Calculated properties

formula & symmetry & system & method & remark & result \\
\hline
MnCoB$_{2}$ & P2$_{1}$/m, No. 11 & - & GGA-PBEsol & not the ground state; doubtful & cell parameter along the b axis 2.972 Å; unit-cell edge length c 5.630 Å \\
WZrS4 & - & sheet & GFN1-xTB (tight binding) & - & computed bandgap energy 0.34 eV \\